Formula; Space group; System; Method; Electron band mass [m₀]; observed
baddeleyite-type TiO2; -; -; revPBE; 1.92; TiO2 (anatase, I41/amd): electron mass = 1 m_e (smallest effective mass, slightly oxygen-deficient)
La2Cl3I3; Amm2; -; LDA (VWN); 1.42; -
InGa3Se3S; P3m1, No. 156; uniaxially strained by +1.5% along [0001], zero transverse strain; PBE+D3(BJ); 0.12; -
Hf2ZrTiO8; R3m; at 8 GPa; r2SCAN+D3(BJ)-ATM; 2.53; -
InAlSb2; P-4m2; +1% uniaxial strain along [100], other dimensions held; PBE+D3(BJ); 0.03; -
Al2CS; P3m1, No. 156; (11-20) in-plane biaxial strain of -2.4%, no out-of-plane cell relaxation; PBEsol; 0.36; -
Lu4AlNbO10; Cc, No. 9; +1.5% (001) biaxial strain; PBE; 0.66; -
GaAl2N3; Cm, No. 8; -; GLLB-SC; 0.27; -